Q: What does r2SCAN give for the Si(111)/NbN interface?
A: The interface energy E_int is 0.88 J/m2.

Task: estimate the r2SCAN result for AuGa2 on InAs(001).
Answer: interface energy E_int 0.60 J/m2

Task: estimate the r2SCAN result for the CdZnTe2(001)/Zn interface.
Answer: interface energy E_int 0.47 J/m2

Q: What does r2SCAN give for the InGaP2(001)/W interface?
A: The interface energy E_int is 1.39 J/m2.

Task: estimate the r2SCAN result for the GaN(000-1)/ErSi interface.
Answer: interface energy E_int 0.53 J/m2

Q: What does r2SCAN give for the In2AsP(110)/HfNi2Ga interface?
A: The interface energy E_int is 0.11 J/m2.

Task: estimate the r2SCAN result for the InP(100)/IrSn2 interface.
Answer: interface energy E_int 0.90 J/m2

Q: What does r2SCAN give for MoAl5 on AlGaN2(000-1)?
A: The interface energy E_int is 0.29 J/m2.

Task: estimate the r2SCAN result for the diamond(110)/NbN interface.
Answer: interface energy E_int 4.80 J/m2

Task: estimate the r2SCAN result for Y3Ge5 on F-terminated diamond(001).
Answer: interface energy E_int -3.19 J/m2

Task: estimate the r2SCAN result for the ZnO(10-10)/Lu3Si5 interface.
Answer: interface energy E_int -3.70 J/m2

Q: What does r2SCAN give for the Cd2SeTe(110)/NbN interface?
A: The interface energy E_int is 1.13 J/m2.